Simulation summary

Crystal & Case & Functional & Remark & Result \\
\hline
amorphous In-Ga-O with In:Ga = 2:1 & In atom (bonded to 5 O; to 6 O without the defect; 3.96 Å from the defect) at an O vacancy (charge +2; the missing O was bonded to 2 In and 1 Ga; nearest metals In at 2.2 Å, In at 2.2 Å, Ga at 2.9 Å, In at 3.1 Å and Ga at 3.2 Å) & r2SCAN & such values missed their lab check, which had only other elements; a learned potential made the glass & ¹¹⁵In NMR quadrupolar coupling parameter C_Q 249 MHz; EFG asymmetry parameter η 0.10 \\
amorphous In-Zn-O with In:Zn = 5:1 & In atom (bonded to 5 O; to 6 O without the defect; 2.49 Å from the defect) at an O vacancy (charge 0; the missing O was bonded to 4 In; nearest metals In at 1.9 Å, In at 2.3 Å, In at 2.5 Å, In at 2.7 Å and Zn at 3.1 Å) & r2SCAN & such values missed their lab check, which had only other elements; a learned potential made the glass; it may ionize in a larger cell & ¹¹⁵In NMR quadrupolar coupling parameter C_Q 326 MHz; EFG asymmetry parameter η 0.44 \\
In-Ga-Zn oxide (amorphous, 3:1:1 metal atomic ratio) & In atom (bonded to 5 O and 1 H; to 5 O without the defect; 2.00 Å from the defect) at an O vacancy with one H 3.9 Å away (charge -1; as H on metal; the missing O was bonded to 2 In and 1 Zn; the metals nearest to the vacant site are Ga at 1.1 Å, Zn at 1.8 Å, Zn at 2.0 Å, In at 3.3 Å and Zn at 3.4 Å) & HSE06 on r²SCAN geometries & such values missed their lab check, which had only other elements; a learned potential made the glass; it may ionize in a larger cell; metals trap two of the electrons, and in HSE06 such forms are almost never as stable as charge +1; the sign means little, as η is near 1 & ¹¹⁵In NMR quadrupolar coupling parameter C_Q -140 MHz \\
amorphous In-Zn oxide (In:Zn = 2:1) & In atom (bonded to 6 O; 3.80 Å from the defect) at interstitial H (charge -1; as H on metal; nearest metals Zn at 1.6 Å, Zn at 2.2 Å, Zn at 2.7 Å, In at 2.8 Å and Zn at 3.0 Å) & HSE06 on r²SCAN geometries & such values missed their lab check, which had only other elements; a learned potential made the glass; usually not the lowest form at this charge; includes a lasting rearrangement of the glass & ¹¹⁵In NMR quadrupolar coupling parameter C_Q 139 MHz \\